DFT results

O_i in a-In-Ga-Zn-O (In:Ga:Zn = 4:1:1), at a site where it rests at charge 0 as a peroxide ion, with O bonded to Zn at 2.08 Å, In at 2.16 Å, and O bonded to In at 2.18 Å, In at 2.31 Å, Zn at 2.36 Å
functional: hybrid DFT (HSE06)
remark: a learned potential made the glass; not checked against measurements, and a related check on crystals missed; a single hole may be bound too weakly; one site in one model
(0/-) level's depth below the conduction band minimum: 0.05 eV
(-/2-) level's depth below the conduction band minimum: 0.90 eV
(0/-) level relative to the valence band maximum: 2.16 eV
(-/2-) level relative to the valence band maximum: 1.30 eV

N on O's site in amorphous In-Ga-Zn oxide (In:Ga:Zn = 10:1:1), at an O site originally bonded to In at 2.01 Å, In at 2.12 Å, In at 2.14 Å
functional: DD-PBE0
remark: a learned potential made the glass; not checked against measurements, and a related check on crystals missed; one site in one model
(+/-) level's depth below the conduction band minimum: 0.71 eV
(+/-) level relative to the valence band maximum: 2.05 eV

oxygen interstitial (O_i) in amorphous In-Ga oxide with In:Ga = 3:1, at a site where it rests at charge 0 as a peroxide ion, with O bonded to Ga at 2.03 Å, Ga at 2.03 Å, In at 2.22 Å, and O bonded to In at 2.25 Å, In at 2.29 Å
functional: DD-PBE0
remark: a learned potential made the glass; not checked against measurements, and a related check on crystals missed; one site in one model
(0/2-) level's depth below the conduction band minimum: 1.12 eV
(0/2-) level relative to the valence band maximum: 1.98 eV

N on O's site in amorphous InGaZnO4 (cooled at 270 K/ps), at an O site originally bonded to Ga at 1.82 Å, In at 2.13 Å, In at 2.18 Å
functional: hybrid DFT (HSE06)
remark: a learned potential made the glass; not checked against measurements, and a related check on crystals missed; the RPA puts such levels lower in energy; one site in one model
(+/-) level's depth below the conduction band minimum: 0.70 eV

N on O's site in amorphous In-Ga-Zn oxide (In:Ga:Zn = 3:1:1), at an O site originally bonded to In at 2.06 Å, In at 2.06 Å, In at 2.17 Å
functional: HSE06 (relaxed in HSE06)
remark: a learned potential made the glass; not checked against measurements, and a related check on crystals missed; one site in one model
(+/0) level's depth below the conduction band minimum: 0.60 eV
(0/-) level's depth below the conduction band minimum: 0.49 eV
(+/-) level relative to the valence band maximum: 1.77 eV
(+/0) level relative to the valence band maximum: 1.72 eV
(0/-) level relative to the valence band maximum: 1.83 eV

hole-induced peroxide defect (self-trapped holes, net charge +2) in amorphous In-Ga-Zn oxide of atomic ratio In:Ga:Zn = 2:3:1, on atoms within a few Å of an O site at the top of the valence band, originally bonded to Ga at 1.80 Å, Ga at 1.90 Å, Ga at 2.01 Å
functional: DD-PBE0
remark: a learned potential made the glass; not checked against measurements, and a related check on crystals missed; one site in one model
(2+/0) level's depth below the conduction band minimum: 2.45 eV
(2+/0) level relative to the valence band maximum: 1.03 eV

N on O's site in amorphous In-Ga-Zn oxide (In:Ga:Zn = 2:1:1), at an O site originally bonded to Ga at 1.86 Å, Ga at 1.90 Å, In at 2.05 Å
functional: DFT (r2SCAN)
remark: a learned potential made the glass; not checked against measurements, and a related check on crystals missed; the RPA puts such levels lower in energy; one site in one model
(+/-) level's depth below the conduction band minimum: 0.54 eV

O vacancy in amorphous In–Zn–O with a cation ratio In:Zn of 1:1, 162-atom sample no. 6
functional: hybrid DFT (HSE06)
remark: a learned potential made the glass; not checked against measurements; the RPA puts such levels lower in energy
+2/0 transition level depth below the conduction band edge, from the global-minimum site of each charge state: -0.22 eV